First-principles data

Compound, Space group, Theory, Remark, Electron effective mass [m_0]
trigonal MgLaAuP2, "P3m1, no. 156", MVS, -, 0.48
NiNbVO6, P1, r²SCAN, doubtful, 2.42
rhombohedral BeCdSSe, "R3m, no. 160", r²SCAN, -, 0.19
tetragonal Na2Li2SSe, "P4mm, no. 99", r²SCAN, -, 0.31
Pt4Sn3SiS4, P1, PBEsol, -, 0.23
rhombohedral Ga4Al3As7, "R3m, no. 160", r²SCAN, -, 0.09
monoclinic SrZnPtO4, "P2/m, no. 10", r2SCAN+D3(BJ), -, 1.19
CsTlSe, P4/nmm, PBEsol, doubtful, 0.45
orthorhombic Ag2SiS3, "Cmc21, no. 36", PBEsol, -, 0.20
triclinic RbTlSiSe3, "P1, no. 1", r2SCAN+rVV10, -, 0.66
Ba4ClF7, Pm, r²SCAN, -, 0.52
tetragonal RbLiMgSe2, "I-4m2, no. 119", PBEsol, -, 0.22
monoclinic Lu2TaNbSe8, "P2, no. 3", r²SCAN, -, 1.18
orthorhombic Cd5S3SeTe, "Imm2, no. 44", LDA, -, 0.08
monoclinic Sc2SeS2, "Pm, no. 6", r²SCAN, -, 0.81
AsSeI, P21/m, HSE06+D3(BJ), -, 0.21
Y2SeS2, C2/m, TASK, -, 0.48
HgMg3STe3, P3m1, HSE12, -, 0.15
CsRbHOBr, Cm, PBEsol, -, 0.38
triclinic In2Si4O11, "P-1, no. 2", r2SCAN+rVV10, -, 0.59
monoclinic RbTlIn2Cl4, "P2/m, no. 10", r²SCAN, doubtful, 0.42
Sn2Cd2SSe3, R3m, HSE06, -, 0.17
tetragonal BeMgSnSiP4, "I-4, no. 82", PBEsol, -, 0.29
tetragonal InAl2P2Sb, "I-4m2, no. 119", PBEsol, -, 0.19
rhombohedral LiBiTe2, "R-3m, no. 166", r²SCAN, -, 0.19
orthorhombic Na2GeClBr3, "Immm, no. 71", AM05, -, 0.16
BaPdO3, P63mc, PBEsol, -, 1.50
tetragonal Be2CdZn2Te5, "I-4m2, no. 119", HSEsol, -, 0.26
tetragonal CaIn2Se4, "I422, no. 97", HLE17, -, 0.27
triclinic CsGaTe2, "P-1, no. 2", WC, -, 0.52
Rb4SeSO6, P3m1, PBEsol, doubtful, 2.40
orthorhombic ScInN2, "Pmm2, no. 25", PBEsol, -, 0.31